Simulation summary

Q: What does MS2 give for tetragonal TiTaMo6 (space group P4/mmm)?
A: The N(E) within ~0.4 eV of E_F is 0.628 states/eV per atom.